Computed values

We ran r2SCAN molecular dynamics on one impact of a neutral 25 eV O atom on rearranged form of bare β-Si3N4(0001) (incident along the normal, on a line that passes 1.78 Å from N 0.8 Å below the top and 0.46 Å from Si 1.9 Å below the top, slab at 0 K) (remark: one trajectory, not a mean) and found that its max. O depth relative to the highest host atom (positive below, negative above) is 0.96 Å, its minimum over time of the distance from the projectile to the nearest N atom is 1.66 Å, its minimum over time of the distance from the projectile to the nearest Si atom is 1.11 Å, its max. recoil energy (target Si atoms) is 13.53 eV and its max. recoil energy (target N atoms) is 6.98 eV.
We ran r2SCAN molecular dynamics on one impact of a neutral 5 eV O atom on monolayer of MoS2 (incident along the normal, aimed at a point 0.1 Å from the highest Mo atom, on a line that passes 1.77 Å from S at the top and 1.80 Å from S at the top, slab at 0 K) (remark: one trajectory, not a mean) and found that its max. O depth relative to the highest host atom (positive below, negative above) is -0.02 Å, its minimum over time of the distance from the projectile to the nearest Mo atom is 1.72 Å and its minimum over time of the distance from the projectile to the nearest S atom is 1.29 Å.